Computed values

According to AM05, the (100) surface of Ca2Au2Cu (Immm) (8.4 Å film) has an E_surf of 1.2 J m⁻².

At the optPBE-vdW level, the (110) Cs5HF4 surface (I4/m, tetragonal) (film 6.7 angstroms in thickness) (remark: doubtful: it includes the strain energy of another functional's geometry) shows an E_surf of 0.3 J m⁻².

According to r2SCAN, the (100) In3BiSe surface (P21/m, monoclinic) (film 6.5 angstroms in thickness) (remark: doubtful: it includes the strain energy of another functional's geometry) has an E_surf of 0.3 J m⁻².

According to r2SCAN, the (001) In2Al surface (C2/c, monoclinic) (film 8.9 angstroms in thickness) has an E_surf of 0.5 J m⁻².

According to r2SCAN+rVV10+SOC, the (11-20) ZnInF6 surface (R-3, rhombohedral) (film 7.9 angstroms in thickness) (remark: doubtful: it includes the strain energy of another functional's geometry) has an E_surf of 0.7 J m⁻².

According to PBEsol, the (110) Fe3CoPt4 surface (P4/mmm, tetragonal) (film 3.8 angstroms in thickness) has an E_surf of 2.5 J m⁻².

According to SevenNet-l3i5 (machine-learned potential), the (11-20) Ba2Pt surface (R-3m, rhombohedral) (film 6.8 angstroms in thickness) has an E_surf of 0.3 J m⁻².

At the HSE06 level, the (110) Ti8C3N2 surface (C2/m, monoclinic) (film 5.1 angstroms in thickness) (remark: doubtful: it includes the strain energy of another functional's geometry) shows an E_surf of 2.6 J m⁻².

At the LDA level, the (10-10) surface of Ti2AlN (P63/mmc) (7.7 Å film) (remark: doubtful: it includes the strain energy of another functional's geometry) shows an E_surf of 2.9 J m⁻².

At the PBEsol level, the (11-20) ordered Sn0.25Ge0.75 surface (R-3, rhombohedral) (film 15.5 angstroms in thickness) shows an E_surf of 0.7 J m⁻².

According to PET-OMat-S (machine-learned potential), the (100) Mg4AgCu surface (I422, tetragonal) (film 16.2 angstroms in thickness) has an E_surf of 0.9 J m⁻².

At the HSE06 level, the (110) CoNiAs surface (F-43m, cubic) (film 3.8 angstroms in thickness) (remark: doubtful: it includes the strain energy of another functional's geometry) shows an E_surf of 1.4 J m⁻².

At the optB88-vdW level, the (11-20) Cs4ZnAs2 surface (R-3m, rhombohedral) (film 9.2 angstroms in thickness) (remark: doubtful: it includes the strain energy of another functional's geometry) shows an E_surf of 0.4 J m⁻².

At the MACE-MPA-0 (machine-learned potential) level, the (001) CaCoF4 surface (I41/a, tetragonal) (film 5.5 angstroms in thickness) shows an E_surf of 0.4 J m⁻².

According to optPBE-vdW, the (100) surface of La2YSb2 (P4/mbm) (12.5 Å film) (remark: doubtful: it includes the strain energy of another functional's geometry) has an E_surf of 1.2 J m⁻².

At the PBEsol level, the (110) Ti3Ru2Pt surface (P4/mmm, tetragonal) (film 4.4 angstroms in thickness) shows an E_surf of 2.1 J m⁻².